According to r2SCAN+SOC, Zr3Ir2RhIn3 in P-62m (remark: doubtful: the average over energy may be far from the value at the Fermi level itself, and can even change the other way) has an average DOS within approximately ±0.4 eV of the Fermi level of 0.471 states/eV per atom.
At the DFT-LDA level, Bi substituting for Cu in MgCu2O3 in Pmmn (12.5% Bi) shows an average DOS within approximately ±0.4 eV of the Fermi level of 0.403 states/eV per atom.